| Compound | Case | Theory | Remark | Result |
|---|---|---|---|---|
| amorphous HfO2 with 6.7 OH/nm² | reaction O-H* + HfCp2Me2 → O-Hf(C5H5)2Me* + CH4 (HfCp2Me2 = bis(cyclopentadienyl)dimethylhafnium) at a full inhibitor layer of acetylacetone (enol) (bound by Hacac + OH* → C5H7O2* + H2O; 3.3 per nm²), 1.19 nm² cell | rev-vdW-DF2//r2SCAN+rVV10 | not checked against measurements; a surface atom is drawn up, over an unknown barrier; one patch of a glass that a learned potential made | reaction energy (from the separated reactants to the separated products) -0.28 eV |
| amorphous form of InGaZnO4 | O atom (bonded to 2 In, 1 Ga and 1 Zn; 3.43 Å from the defect) at an O vacancy holding one H (charge -1; as H on metal; the missing O was bonded to 1 In, 1 Ga and 1 Zn; nearest metals Ga at 1.4 Å, In at 1.7 Å, Zn at 2.2 Å, Zn at 3.3 Å and In at 3.5 Å) | r2SCAN meta-GGA | not checked against measurements; a learned potential made the glass; metals trap two of the electrons, and in HSE06 such forms are almost never as stable as charge +1; without the cell's charged background, about 0.2 eV higher per unit of positive charge; with the core hole its sign may differ | initial-state O 1s binding-energy shift (relative to its element's mean in the defect-free film) 0.21 eV; initial-state O 1s binding-energy shift (relative to the same atom without the defect) -0.27 eV |
| decomposition of adsorbed CC(O)CHC(C)O to adsorbed CC(O)CHCO and adsorbed atomic carbon on the Mo(111) surface | - | rev-vdW-DF2 | - | C-C distance in the transition state (breaking bond) 2.05 Å; magnitude of the transition state's imaginary frequency (rigid slab) 362 cm-1; net Bader charge on the adsorbate in the transition state -3.65 e; zero-point correction to the forward barrier -0.09 eV |
| sphalerite-type Al0.67Sc0.33N with 4.17% Mg occupancy of the cation sites and 4.17% O occupancy of the anion sites | stress-free, one quasi-random Al30Sc16Mg2N46O2 cell | DFT-LDA | not checked against measurements | lattice constant a 4.504 Å |
| methylated amorphous SiO2 as a model for SiOCH, with 2.8 Si–CH3 nm⁻² and 1.4 OH nm⁻² | bis(ethylcyclopentadienyl)ruthenium adsorbed on a full inhibitor layer of butylphosphonic acid (bound by BuPO3H2 + OH* → PC4H10O3* + H2O; 0.7 per nm²), 1.45 nm² cell, gas at 10 Pa | transition-state theory on ωB97M-V//r2SCAN+rVV10 | not checked against measurements; one patch of a glass that a learned potential made; the slab may have a lower form; with estimated vibrations | log10 of the equilibrium fractional coverage by the intact molecule, ignoring reactions (250 °C) -5.9 |
| elemental silicon | B–Ni complex (B_Si–Ni_i), in its lowest form at each charge | HSEsol | - | lowest principal value of the elastic dipole (positive if it expands the crystal) (charge 0) -10.1 eV; middle principal value of the elastic dipole (positive if it expands the crystal) (charge 0) -7.7 eV; highest principal value of the elastic dipole (positive if it expands the crystal) (charge 0) -6.3 eV |
| a-InGaZnO (In:Ga:Zn = 5:1:6) | O atom (bonded to 1 Ga and 3 Zn; 3.88 Å from the defect) at an O vacancy holding one H (charge +1; as H on metal; the missing O was bonded to 1 In, 1 Ga and 2 Zn; nearest metals Ga at 1.8 Å, Zn at 2.0 Å, In at 2.1 Å, Zn at 2.7 Å and Zn at 3.0 Å) | r2SCAN meta-GGA | not checked against measurements; a learned potential made the glass; without the cell's charged background, about 0.2 eV higher per unit of positive charge; with the core hole its sign may differ | initial-state O 1s binding-energy shift (relative to its element's mean in the defect-free film) 0.37 eV; initial-state O 1s binding-energy shift (relative to the same atom without the defect) 0.09 eV |
| La-substituted wurtzite Al0.67Sc0.33N (4.17% cation-site substitution) | stress-free, one quasi-random Al30Sc16La2N48 cell | DFT (PBEsol) | the same calculation in r2SCAN+rVV10 missed its lab check | optical permittivity perpendicular to c 5.69; optical permittivity along c 5.92 |
| β-Si3N4(0001) with 6.0 NH2 and 6.0 NH per nm² | C atom (in C4H13N2Si; bonded to 3 H and N; one of 4 alike) of the adsorbed product of the step N-H* + SiH(NMe2)3 → N-SiH(NMe2)2* + HNMe2, coverage 0.67 per nm² | r2SCAN ΔSCF on r2SCAN+rVV10 geometries | not checked against measurements; the product may have lower forms | core-level C 1s binding-energy shift (relative to C bonded to 3 H and N in gaseous SiH(NMe2)3) -0.87 eV; initial-state part of the C 1s shift (relative to C bonded to 3 H and N in gaseous SiH(NMe2)3) -0.16 eV; final-state (screening) part of the C 1s shift (relative to C bonded to 3 H and N in gaseous SiH(NMe2)3) -0.71 eV |
| a-MoO3 with 4.1 OH/nm² (Mo native oxide model) | reaction O-H* + Ru(C6H6)(chd) → O-Ru(chd)(C6H6·H)* (Ru(C6H6)(chd) = (benzene)(1,3-cyclohexadiene)ruthenium), 1.46 nm² cell | r2SCAN+rVV10 | this method missed its lab check on barriers; a lower path may exist; from a constrained structure, not a true saddle; its electronic state is in doubt; one patch of a glass that a learned potential made | activation barrier (from the adsorbed state) 2.34 eV; transition-state energy (relative to the separated reactants) 0.49 eV |
| reaction Co(CH3C(O)CHC(CH2)O)(acac)* → Co(acac)* + CH3C(O)CHC(CH2)O* on Si-terminated CoSi2(111) | acac: acetylacetonate | optB88-vdW//rev-vdW-DF2 | the same calculation in rev-vdW-DF2 missed its lab check; the barrier may be too low, as DFT didn't follow the whole path; the barrier may be far too high, as the path may not begin at the reactant's lowest pose | activation barrier from the adsorbed reactant 0.29 eV |
| amorphous In-Zn-O with In:Zn = 5:1 | H on metal at an O vacancy holding one H (charge +1) | HSE06 on r2SCAN geometries | such values missed their lab check, which had only other elements; a learned potential made the glass | size of the quadrupole coupling C_Q of ²H (mean over 6 sites) 0.052 MHz; size of the quadrupole coupling C_Q of ²H (lowest of 6 sites) 0.040 MHz; size of the quadrupole coupling C_Q of ²H (highest of 6 sites) 0.081 MHz; scatter (1σ) of the size of the quadrupole coupling C_Q of ²H (over 6 sites) 0.014 MHz |
| fluorinated α-Al2O3(0001) with 15.3×10¹⁴ F/cm² | reaction Al* + 3 F* + 2 SiBr4(g) → Al vacancy + AlFBr2(g) + 2 SiFBr3(g) at a top Al atom (originally bonded to 3 O and 3 F), 1.37 nm² cell | rev-vdW-DF2//r2SCAN+rVV10 | r2SCAN+rVV10 missed its lab check on which materials etch | overall reaction energy per atom removed 3.54 eV |
| MeSH adsorbed on bare W(110) | coverage 0.88 per nm², intact | RPBE | at best metastable, as a reacted form is lower in r2SCAN+rVV10 | shortest bond from adsorbate S to surface W 2.47 Å |
| bare TiN(100) slab | reaction Mo(PhEt)2 → C16H19Mo* + H* (by C-H scission, on the surface's metal atoms; Mo(PhEt)2 = bis(ethylbenzene)molybdenum) at a full inhibitor layer of pyridine (bound by pyridine → C5H4N* + ½ H2; 4.5 per nm²), 1.78 nm² cell, gas at 10 Pa | transition-state theory on r2SCAN+rVV10 | not checked against measurements; a structure isn't fully relaxed; its electronic state is in doubt; other bonds change too; the inhibitors move aside, over an unknown barrier; with estimated vibrations | log10 of the reaction probability per collision (250 °C) -24.0 |
| isolated Hg⁰–Pb⁰ atom pair | lowest electronic state found, classical scattering by the repulsive part of the potential, by centre-of-mass energy | scalar-relativistic PBE0 | not checked against measurements | momentum-transfer cross section (at 100 eV) 6.31 Å²; momentum-transfer cross section (at 300 eV) 4.22 Å²; momentum-transfer cross section (at 1000 eV) 2.48 Å²; momentum-transfer cross section (at 3000 eV) 1.43 Å² |
| Al-doped rutile TiO2 with 2 Al replacing Ti and 1 O vacancy per 8 formula units | lowest arrangement found, (110) film at -2% biaxial strain, space group Cm | r2SCAN+rVV10 | not checked against measurements | mean bond length of Al 1.854 Å; shortest bond of Al 1.775 Å; effective coordination number of Al 5.5; largest displacement of Al from its ideal site 0.28 Å; mean bond length of Ti 1.903 Å; shortest bond of Ti 1.736 Å |
| calcium-doped HfO2, monoclinic P21/c polymorph, 3.12% cation-site substitution, 1.56% of O sites vacant as compensation | clamped to the polar phase's (001) plane at -1% biaxial strain, in its own lowest orientation, one quasi-random Hf31CaO63 cell | r2SCAN meta-GGA | not checked against measurements | mean static permittivity (at fixed strain) 17.0; static permittivity normal to the film (at fixed strain, with its long axis along the film's normal and its twofold axis in the film's plane) 14.7; mean optical permittivity 4.52; lowest principal static permittivity (at fixed strain) 14.3; middle principal static permittivity (at fixed strain) 18.2; highest principal static permittivity (at fixed strain) 18.5 |
| aqueous etch step in which H2O, aided by the F⁻ ion, breaks the Ge-Si bond of the SiGe model cluster GeH2(SiH3)-SiH3 | 3 further explicit waters, etchant at 1 mol/L, direct path with no adduct | LC-ωPBE-D3(BJ)/SMD//B3LYP-D4 | this method missed its lab check; rough, as its top isn't a saddle; ωB97M-V's barriers for Ge and SiGe are far above those from measured etch rates | Gibbs energy barrier at 25 °C (largest rise from the reactants or any minimum reached first) 187.3 kJ/mol; log10 of the Eyring rate per bond in s⁻¹ (25 °C, 1 mol/L of etchant) -20.0 |
| gaseous SiH2ClI | - | ωB97X-D3(BJ) | - | dipole moment 1.06 D |
| CH3CH2CH2CH2* → CH3CH2CH2CH* + H* on Ru(0001) | - | harmonic transition-state theory on rev-vdW-DF2 | this method missed its lab check on barriers | log10 of the forward rate constant in s⁻¹ (200 °C) 11.4; log10 of the forward rate constant in s⁻¹ (300 °C) 11.6; log10 of the forward rate constant in s⁻¹ (400 °C) 11.8; log10 of the backward rate constant in s⁻¹ (300 °C, per site at unit coverages) 7.1 |
| zinc-blende SiGe | B–vacancy complex (B_Ge–V_Si), an ordered alloy, charge -1, spin 1, about C3v symmetry, nucleus: Si with 4 Ge at 2.40 to 2.42 Å, 2.42 Å from the atom with the most spin, mean of 3 alike | HSE06 hybrid DFT | the ground state is unsure; the isotropic part lacks core polarization | principal ²⁹Si hyperfine value (smallest in size) -1.69 MHz; principal ²⁹Si hyperfine value (middle in size) -2.62 MHz; principal ²⁹Si hyperfine value (largest in size) -5.64 MHz |
| gaseous SiMe3(OMe)⁺ | doublet, cation of: methoxytrimethylsilane | ωB97X-D3(BJ) | - | largest C-Si-O angle 118 degrees |
| BH adsorbed on Cu(111) | - | rev-vdW-DF2 | this method missed its lab check | formation energy (against BH3(g) and H2(g)) -0.30 eV |